CuS [P4$_2$/mmc, No. 131], +0.8% uniaxial strain along [100] / WC / electronic DOS in a window of about ±0.2 eV centered on the Fermi energy 0.378 states/eV per atom / average v$_F$ 6.440 10⁵ m/s